Computed values

Compound	Symmetry	Case	Method	V/N [Å³ per atom]
HgPtO₂	No. 14	no spin	r2SCAN+D4	15